DFT results

Mn4AlGe (space group Pmc21); r²SCAN; elastic constant (C11) 136 GPa; elastic constant (C12) 47.5 GPa; elastic constant (C13) 55.7 GPa; elastic constant (C22) 171 GPa; elastic constant (C23) 21.6 GPa; elastic constant (C33) 172 GPa
Cu4S2Cl5 (space group P-1); r²SCAN; elastic constant (C11) 48.7 GPa; elastic constant (C12) 21.6 GPa; elastic constant (C13) 14.0 GPa; elastic constant (C22) 71.3 GPa; elastic constant (C23) 19.5 GPa; elastic constant (C33) 62.8 GPa
C14H16N2S (space group P-1); r2SCAN+rVV10; elastic constant (C11) 13.9 GPa; elastic constant (C12) 4.9 GPa; elastic constant (C13) 9.0 GPa; elastic constant (C22) 19.8 GPa; elastic constant (C23) 8.2 GPa; elastic constant (C33) 14.5 GPa
La2AlGe2 (space group C2/c); r²SCAN; elastic constant (C44) 48.4 GPa; elastic constant (C55) 42.3 GPa; elastic constant (C66) 37.3 GPa; elastic constant (C15) 4.5 GPa; elastic constant (C25) -2.1 GPa; elastic constant (C35) 3.9 GPa